First-principles data

formula, space group, system, method, remark, result
Y2AsBr3, P4/mmm, "Se substituting for As, 1 in 4", LDA, -, density of states within about 0.4 eV of the Fermi energy 0.208 states/eV per atom
GaAl5As2P4, Pm, -, LDA, doubtful: it includes the strain energy of another functional's geometry, ΔE_mix vs. Pmm2 GaAl5As6 and Pmm2 GaAl5P6 4.139 meV/atom